{"compound": "aluminum nitride", "system": "P_Al defect, neutral charge state", "method": "r²SCAN", "distance from P to N (the 3 nearest N) [Å]": 1.78, "stretching force constant between P and N (the 3 nearest N) [eV/Å²]": 9.8, "distance from P to N (the 4th nearest N) [Å]": 2.80, "stretching force constant between P and N (the 4th nearest N) [eV/Å²]": 1.2}